When cubic Rb₂KIrO₆ (space group Fm3̄m, no. 225) is calculated with DFT-PBEsol, the extinction coefficient k at 193 nm is 1.435.